First-principles data

a learned potential run on amorphous Ge22Sb19S59 finished: density = 3.459 g/cm^3, total atom concentration = 35.89 atoms/nm³, MCN = 2.654
r²SCAN+rVV10 run on melt-quenched amorphous BN (atomic ratio B:N = 65:35, 2.966 g/cm3) (remark: a learned potential made the glass) finished: E-modulus = 526 GPa, average coordination number Z = 4.30, bond length (mean) = 1.633 angstrom, energy of formation ΔE_f = -0.497 eV per atom, hydrostatic pressure P = 6.6 GPa
r²SCAN+rVV10 run on melt-quenched amorphous tantala (remark: a learned potential made the glass) finished: density = 7.724 g/cm^3, E-modulus = 103 GPa, mean cationic coordination number ⟨CN⟩ = 5.79, bond length (mean) = 1.964 angstrom, energy of formation ΔE_f = -3.03 eV per atom
r²SCAN with HSE06's shift run on melt-quenched amorphous SiB1.474N2.789 (3.127 g/cm3) (remark: a learned potential made the glass; this method failed a lab check: refractive index) finished: n (λ = 633 nm) = 2.194
r²SCAN with HSE06's shift run on melt-quenched amorphous Zn34.1Sn9.1Mg2.3O54.5 (remark: a learned potential made the glass) finished: n (λ = 633 nm) = 2.072
DFT (r2SCAN) run on a-CoTiTaFe (atomic ratio Co:Ti:Ta:Fe = 63:14:12:11) (remark: a learned potential made the glass) finished: density = 9.531 g/cm^3, bond length (mean) = 2.620 angstrom, energy of formation ΔE_f = -0.0169 eV per atom
r²SCAN+rVV10 run on melt-quenched amorphous In26.8Zn16.5O56.7 (remark: a learned potential made the glass) finished: density = 6.444 g/cm^3, E-modulus = 104 GPa, mean cationic coordination number ⟨CN⟩ = 5.05, bond length (mean) = 2.106 angstrom, energy of formation ΔE_f = -1.69 eV per atom
r²SCAN with HSE06's shift run on amorphous Ga25Ge10Se65 (remark: a learned potential made the glass) finished: n (λ = 1550 nm) = 2.557
r²SCAN with HSE06's shift run on melt-quenched amorphous Bi12.4Ta11.4Zr9.7O66.5 (remark: a learned potential made the glass) finished: calculated Tauc gap = 3.95 eV, n (λ = 633 nm) = 2.285
r²SCAN with HSE06's shift run on melt-quenched amorphous Si17.6Al9.8P6.4O66.1 (remark: a learned potential made the glass) finished: calculated Tauc gap = 7.16 eV, n (λ = 633 nm) = 1.496
DFT (r2SCAN) run on melt-quenched amorphous Si–Al–O–N (30 at.% Si, 8 at.% Al, 42.2 at.% O and 19.8 at.% N) (remark: a learned potential made the glass) finished: ε(0) = 6.38
r²SCAN+rVV10 run on melt-quenched amorphous Ti21.5Nb10.1O68.4 (remark: a learned potential made the glass) finished: density = 4.122 g/cm^3, E-modulus = 105 GPa, mean cationic coordination number ⟨CN⟩ = 5.64, bond length (mean) = 1.944 angstrom, energy of formation ΔE_f = -3.13 eV per atom